DFT results

formula	symmetry	system	theory	remark	result
quartz (O2Si)	P3221	Fe dopant on a Si site (Fe_Si), charge +1, spin 3/2, about C2 symmetry, nucleus: O with 1 Fe at 1.69 Å and 1 Si at 1.69 Å, 1.69 Å from the atom with the most spin, mean of 2 alike	PBEsol on HSE06 geometries	-	isotropic ¹⁷O hyperfine coupling a -8.81 MHz; axial ¹⁷O hyperfine coupling b (A∥ = a + 2b) 6.33 MHz; quadrupole coupling eQVzz/h of ¹⁷O -6.46 MHz; net spin on the atom (in its Voronoi cell) 0.155 electrons
monoclinic HfO2	P21/c	Ru on Hf's site, charge +2, spin 1, about C1 symmetry, nucleus: O with 1 Ru at 2.02 Å and 3 Hf at 2.19 to 2.31 Å, 2.02 Å from the atom with the most spin	r2SCAN on HSE06 geometries	in a test radical the isotropic part was over 25% off the all-electron value	isotropic ¹⁷O hyperfine coupling a -5.29 MHz; axial ¹⁷O hyperfine coupling b (A∥ = a + 2b) 4.07 MHz
α-Al2O3	R-3c	P dopant on an Al site (P_Al), charge +1, spin 1/2, about C3 symmetry, nucleus: O with 1 P at 1.64 Å and 3 Al at 1.94 to 2.16 Å, 1.64 Å from the atom with the most spin, mean of 3 alike	HSE06	this charge is never the stable one	isotropic ¹⁷O hyperfine coupling a -50.7 MHz; axial ¹⁷O hyperfine coupling b (A∥ = a + 2b) -9.57 MHz; quadrupole coupling eQVzz/h of ¹⁷O -6.08 MHz; field-gradient asymmetry η 0.45; net spin on the atom (in its Voronoi cell) 0.053 electrons; net s spin on the atom (in its PAW sphere) 0.006 electrons